Measurements on CaTiO3 (perovskite, Pnma) find a density of 4 g/cm³ (specific gravity). According to DFT-r2SCAN, CaTiO$_{3}$ (space group No. 148) (spin polarization neglected) has a density of 3.73 g/cm³ and a cohesive energy of 6.46 eV/atom. At the DFT-r2SCAN level, ZrNi$_{3}$P$_{2}$ (space group No. 12) shows a density of 7.27 g/cm³, an energy above competing phases of 47 meV/atom, a cohesive energy of 5.32 eV/atom and a states at Fermi level of 0.48 per eV per atom. According to DFT-r2SCAN, Sc$_{2}$TeS$_{2}$ (space group No. 71) has a density of 3.71 g/cm³, an energy above competing phases of 20 meV/atom and a cohesive energy of 5.17 eV/atom. At the DFT-r2SCAN level, TiCu$_{4}$Al (space group No. 156) shows a density of 7.15 g/cm³, an energy above competing phases of 77 meV/atom, a cohesive energy of 4.12 eV/atom and a states at Fermi level of 0.38 per eV per atom. At the DFT-r2SCAN level, CaGeTe$_{2}$ (space group No. 123) shows a density of 5.12 g/cm³ and a cohesive energy of 3.53 eV/atom. According to DFT-r2SCAN, Sc$_{2}$Au (space group No. 62) has a density of 7.47 g/cm³, an energy above competing phases of -91 meV/atom, a cohesive energy of 4.52 eV/atom and a states at Fermi level of 0.57 per eV per atom. At the DFT-r2SCAN level, Pr$_{2}$Fe$_{3}$CoGe$_{4}$ (space group No. 115) shows a density of 7.50 g/cm³, an energy above competing phases of 51 meV/atom and a states at Fermi level of 0.44 per eV per atom. According to r2SCAN+U, Na$_{3}$Cu(CO$_{3}$)(PO$_{4}$) (space group No. 11) has a density of 3.21 g/cm³ and an energy above competing phases of -18 meV/atom. At the DFT-r2SCAN level, ordered ZnGeAs$_{0.5}$P$_{1.5}$ (space group No. 5) shows a density of 4.49 g/cm³, an energy above competing phases of 4 meV/atom and a cohesive energy of 3.24 eV/atom. According to DFT-r2SCAN, Cs$_{2}$SiO$_{2}$(OH)$_{2}$ (space group No. 2) has a density of 4.08 g/cm³ and a cohesive energy of 4.50 eV/atom. Experiment gives Cu2MgSiS4 (Pmn21) a density of 3.392 g/cm³ (orthorhombic, from X-ray cell). At the r2SCAN+rVV10 level, Cu2MgSiS4 (space group Pmn21) shows a density of 3.47 g/cm³ and a cohesive energy of 4.24 eV/atom. According to DFT-r2SCAN, MgInGaO$_{4}$ (space group No. 74) has a density of 5.73 g/cm³ and an energy above competing phases of 35 meV/atom. According to r2SCAN+U, Li$_{4}$Ni$_{3}$Sn$_{3}$Sb$_{2}$O$_{16}$ (space group No. 8) has a density of 5.72 g/cm³ and an energy above competing phases of 31 meV/atom. According to r2SCAN+rVV10, In3AlAs4 (space group P-43m) has a density of 4.86 g/cm³, an energy above competing phases of 263 meV/atom, a cohesive energy of 3.15 eV/atom and a states at Fermi level of 0.00 per eV per atom. At the DFT-r2SCAN level, Sn$_{4}$Pd$_{15}$Dy (space group No. 123) shows a density of 11.41 g/cm³, an energy above competing phases of 2 meV/atom and a states at Fermi level of 0.14 per eV per atom. At the r2SCAN+rVV10 level, Rb2Te5 (space group C2/m) shows a density of 4.94 g/cm³, an energy above competing phases of -19 meV/atom and a cohesive energy of 2.67 eV/atom. At the r2SCAN+U level, ZrVF$_{6}$ (space group No. 225) shows a density of 3.13 g/cm³ and an energy above competing phases of 2 meV/atom. According to r2SCAN+rVV10, Ca$_{2}$(O$_{2}$)F$_{2}$ (space group No. 12) has a density of 3.22 g/cm³, an energy above competing phases of 7 meV/atom and a cohesive energy of 5.23 eV/atom. At the DFT-r2SCAN level, Zr$_{2}$MnFe$_{3}$ (space group No. 194) shows a density of 7.34 g/cm³, an energy above competing phases of 23 meV/atom, a cohesive energy of 4.94 eV/atom and a states at Fermi level of 0.38 per eV per atom. At the DFT-r2SCAN level, SrZnSn2 (space group P21/m) shows a density of 5.93 g/cm³, an energy above competing phases of 14 meV/atom, a cohesive energy of 2.91 eV/atom and a states at Fermi level of 0.23 per eV per atom. At the DFT-r2SCAN level, HfWO$_{4}$ (space group No. 2) shows a density of 10.20 g/cm³ and a cohesive energy of 7.12 eV/atom. At the r2SCAN+rVV10 level, TiSn$_{2}$O$_{4}$ (space group No. 55) (spin polarization neglected) shows a density of 5.50 g/cm³ and a cohesive energy of 5.58 eV/atom. At the DFT-r2SCAN level, ordered ZnSn$_{0.5}$Si$_{0.5}$As$_{2}$ (space group No. 82) shows a density of 5.14 g/cm³, an energy above competing phases of 7 meV/atom and a cohesive energy of 3.06 eV/atom. According to r2SCANh, LaRhTe (space group P63/mmc) has a density of 8.38 g/cm³ and an energy above competing phases of -10 meV/atom.